DFT results

formula; system; theory; remark; ⁷¹Ga quadrupolar coupling constant C_Q [MHz]; η (EFG)
low-density non-crystalline InGaZnO₄ (mass density 5.24 g/cm³); "Ga atom (with a share of the trapped electrons; neighbours O at 1.92, 2.01 and 2.09 Å; nearest metal Zn at 2.44 Å; 1.55 Å from the defect) at an O vacancy (charge 0; the missing O was bonded to 2 Ga and 1 Zn; nearest metals Zn at 1.5 Å, Ga at 1.5 Å, Ga at 2.6 Å, In at 3.3 Å and In at 3.8 Å)"; LAK on r2SCAN geometries; "such values missed their lab check; a learned potential made the glass; includes a lasting rearrangement of the glass"; -37.8; 0.23